Calculated properties

According to transition-state theory on ωB97M-V//PBE0-D3(BJ), the gas-phase reaction WO2Cl2 + H2O → WO2Cl(OH) + HCl (remark: not checked against measurements; the barrier from the reactants' complex may be much higher) has a log10 of the pseudo-first-order rate constant in s⁻¹ at 100 Pa of co-reactant and 200 °C of -1.9, a log10 of the pseudo-first-order rate constant in s⁻¹ at 100 Pa of co-reactant and 300 °C of -1.1 and a log10 of the pseudo-first-order rate constant in s⁻¹ at 100 Pa of co-reactant and 400 °C of -0.5.

At the transition-state theory on r²SCAN-D4//PBE0-D3(BJ) level, the gas-phase reaction Y(Me-amd)3 + H2O → Y(OH)(Me-amd)2 + HMe-amd (Me-amd: N,N'-dimethylacetamidinato) (remark: not checked against measurements; the saddle lies below the separated products; the reactants first form a complex; the barrier from the reactants' complex may be much higher; at the collision or kT/h limit) shows a log10 of the pseudo-first-order rate constant in s⁻¹ at 100 Pa of co-reactant and 200 °C of 7.0 and a log10 of the pseudo-first-order rate constant in s⁻¹ at 100 Pa of co-reactant and 300 °C of 6.9.